optB88-vdW//r2SCAN+rVV10 predicts that the reaction Ru(EtCp)2 → C14H17Ru* + H* (by C-H scission; Ru(EtCp)2 = bis(ethylcyclopentadienyl)ruthenium) at a full inhibitor layer of butylsilane (bound by SiH3(nBu) → SiC4H11* + ½ H2; 6.1 per nm²), less one molecule per cell, on bare Cu(111) (1.48 nm² cell) (remark: not checked against measurements; an unconfirmed saddle) has an ETS relative to the separated reactants of 1.95 eV, an energy barrier with respect to the adsorbed state of 3.08 eV and a TS energy on the inhibited surface relative to that on the uninhibited surface, each at its best site of 1.78 eV.
transition-state theory on rev-vdW-DF2//r2SCAN+rVV10 gives the reaction Ru(tmm)(CO)3 → Ru(tmm)(CO)2* + CO (Ru(tmm)(CO)3 = tricarbonyl(trimethylenemethane)ruthenium) at a full inhibitor layer of pyridine (bound by pyridine → C5H4N* + H*; 2.0 per nm²), less one molecule per cell, on model native oxide of Mo: a-MoO₃, 4.1 OH nm⁻² (lateral cell area 1.46 nm², under 10 Pa of gas) (remark: not checked against measurements; from a constrained structure, not a true saddle; one patch of a glass that a learned potential made; with estimated vibrations) a log10(net TOF / s⁻¹) at 150 °C, without competing reactions of -13.8, a log10(net TOF / s⁻¹) at 250 °C, without competing reactions of -11.1 and a log10(net TOF / s⁻¹) at 350 °C, without competing reactions of -9.3.
HSE06-D3(BJ)//r2SCAN+rVV10 predicts that the reaction OMe* + MoOCl4 → Cl* + MoOCl3(OMe) on OCH₃-functionalized α-cristobalite SiO₂(101) (4.9 groups nm⁻²) (1.63 nm² supercell) (remark: r2SCAN+rVV10 missed its lab check on barriers) has an energy barrier with respect to the adsorbed state of 1.40 eV and an ETS relative to the separated reactants of 0.65 eV.
r2SCAN+rVV10 gives the reaction Ru(acac)3 → Ru(acac)2* + acac* (Ru(acac)3 = tris(acetylacetonato)ruthenium) on amorphous Al₂O₃ with 7.2×10¹⁴ OH/cm² (2.22 nm² supercell) (remark: one patch of a glass that a learned potential made; the slab has a lower form) a length of the new Ru-O bond in the product of 2.00 Å and a length of the new O-Al bond in the product of 1.86 Å.
transition-state theory on rev-vdW-DF2//r2SCAN+rVV10 gives the reaction [C2H5O]* + Ru(tmm)(CO)3 → [C2H5O]Ru(tmm)(CO)2* + CO (Ru(tmm)(CO)3 = tricarbonyl(trimethylenemethane)ruthenium) at a full inhibitor layer of ethanol (bound by EtOH + OH* → C2H5O* + H2O; 4.5 per nm²) on hydroxylated monoclinic ZrO2(-111), with 4.5 bridging OH per nm² (1.33 nm² cell, gas at 10 Pa) (remark: not checked against measurements; an unconfirmed saddle; with estimated vibrations) an Arrhenius activation energy of the reaction from the adsorbed state at 250 °C of 2.32 eV, a log10 of the rate constant from the adsorbed state in s⁻¹ at 250 °C of -9.3, a log10 kr (reverse reaction, kr in s⁻¹) at 250 °C of 10.5 and a base-10 logarithm of the reactive sticking coefficient, 250 °C of -23.9.
optB88-vdW//r2SCAN+rVV10 gives the reaction Cu(dmap)2 → Cu(dmap)* + dmap* (Cu(dmap)2 = bis(1-dimethylamino-2-propoxo)copper) on bare TiN(100) (1.78 nm² cell) (remark: r2SCAN+rVV10 missed its lab check on barriers; a higher saddle may lie on the way; a lower path may exist; a structure isn't fully relaxed) an ETS relative to the separated reactants of -3.67 eV.
transition-state theory on optB88-vdW//r2SCAN+rVV10 gives the reaction [C7H5O2]* + Hf(NMe2)4 → NMe2* + [C7H5O2]Hf(NMe2)3* (Hf(NMe2)4 = tetrakis(dimethylamido)hafnium) at a full inhibitor layer of benzoic acid (bound by PhCOOH + OH* → C7H5O2* + H2O; 5.0 per nm²), less one molecule per cell, on amorphous HfO₂ with 6.7×10¹⁴ OH/cm² (lateral cell area 1.19 nm², under 10 Pa of gas) (remark: not checked against measurements; from a constrained structure, not a true saddle; one patch of a glass that a learned potential made; with estimated vibrations) a log10 of the rate constant from the adsorbed state in s⁻¹ at 250 °C of -29.1.
r2SCAN+rVV10 predicts that the reaction Ru(cymene)(chd) → C16H21Ru* + H* (by C-H scission; Ru(cymene)(chd) = (1,3-cyclohexadiene)(p-cymene)ruthenium) on clean platinum (111) surface (1.07 nm² supercell) (remark: crowded by its periodic images; its electronic state is in doubt) has a C–H separation at the saddle point for the bond that breaks of 1.38 Å, a lower bound on the saddle-point imaginary frequency of 292 cm⁻¹ and a zero-point energy difference between the transition state and the separated reactants of -0.22 eV.